{"formula": "rhombohedral GeTe", "experiment": "bulk modulus 49.9 GPa", "xc": "MS2", "bulk modulus [GPa]": 44}
{"formula": "bcc Rb", "experiment": "bulk modulus 2.6 GPa (cubic, 298 K)", "xc": "MS2", "bulk modulus [GPa]": 3}